DFT results

Formula  Space group  Theory  Result
Zr30In5BBi18  P-31m  DFT-r2SCAN  density 9.53 g/cm³; energy above competing phases 12 meV/atom; cohesive energy 4.74 eV/atom; states at Fermi level 0.39 per eV per atom
BeMgTe$_2$  I$\bar{4}$2d  HSE06 with spin-orbit coupling where it matters, at 300 K  density-of-states mass of the holes in HSE06 0.65 mₑ